Simulation summary

GaCu2O4 in I41/amd was studied in r2SCAN, where its largest local moment equals 0.89 μB, its magnetization equals 0.50 T, its magnitude of the spin polarization at the Fermi level equals 100 % and its E(lowest non-FM order) − E(FM) equals 21 meV per magnetic atom.